AlN (aluminum nitride) [P6<sub>3</sub>mc], ordered alloy with Ga on 1 of 6 Al sites, wurtzite structure, neutral Al5GaN6 cell of symmetry P31m, in tension along [0001], other stresses relaxed; RPBE; σ<sub>true</sub> (tension, ε = 14.1%): 33.6 GPa; σ<sub>true</sub> (tension, ε = 15%): 33.4 GPa; σ<sub>true</sub> (tension, ε = 15.3%): 33.2 GPa; σ<sub>true</sub> (tension, ε = 17.5%): 25.0 GPa